First-principles data

compound	space group	case	theory	remark	result	measured
Na4Si3Ge	Pmm2, No. 25	on the lattice of Na4Ga3Ge	AM05	-	density of states within about 0.2 eV of the Fermi level 0.413 states/eV per atom	-
ZrFe5B2	Immm, No. 71	spins ferromagnetic	LDA	-	density of states within about 0.2 eV of the Fermi level 0.817 states/eV per atom; spin polarisation near the Fermi level -22.80 %; largest spin moment on one atom 1.663 μB	-
Co2GaGe	Fm-3m, No. 225	+2.25% uniaxial strain along [111]	SCAN+rVV10	-	density of states within about 0.2 eV of the Fermi level 0.320 states/eV per atom; mean Fermi velocity 6.140 10⁵ m/s; spin polarisation near the Fermi level 19.78 %; largest spin moment on one atom 0.822 μB	-
PtAuO2	P2/m, No. 10	-2% uniaxial strain along [001]	r²SCAN	-	density of states within about 0.2 eV of the Fermi level 0.364 states/eV per atom; energy relative to the unstrained cell 2.766 meV/atom; uniaxial stress, positive in tension -2.720 GPa	-
Dy2CuGa	P4/mmm	-	PBEsol	not the ground state	density of states within about 0.2 eV of the Fermi level 4.791 states/eV per atom; mean Fermi velocity 0.594 10⁵ m/s; spin polarisation near the Fermi level -84.89 %; largest spin moment on one atom 4.682 μB	-
SnGe2Si2	Imm2, No. 44	+4.5% uniaxial strain along [100], other dimensions held	PBEsol	-	density of states within about 0.2 eV of the Fermi level 0.060 states/eV per atom; energy relative to the unstrained cell 17.84 meV/atom; uniaxial stress, positive in tension 5.178 GPa	-
FeSi2	Fm-3m	-	r²SCAN	-	density of states within about 0.2 eV of the Fermi level 0.842 states/eV per atom; mean Fermi velocity 4.283 10⁵ m/s; shear modulus (Hill average) 37.54 GPa; Young's modulus (Hill average) 105.7 GPa; energy relative to the Cmce structure 216.5 meV/atom; Poisson's ratio (Hill average) 0.408	FeSi2 (Cmce): Young's modulus = 205 GPa
A15-type V3Ge	-	-	HISS	-	density of states within about 0.2 eV of the Fermi level 0.729 states/eV per atom	-